First-principles data

- Ba₄Bi₂O (I4/mmm), n-type conduction: HSE06 + spin-orbit coupling thermoelectric power (TEP) at 900 K with doping of 1e+18 per cubic centimetre -128 μV K⁻¹, thermoelectric power (TEP) at 900 K with doping of 1e+19 per cubic centimetre -267 μV K⁻¹, thermoelectric power (TEP) at 900 K with doping of 1e+20 per cubic centimetre -127 μV K⁻¹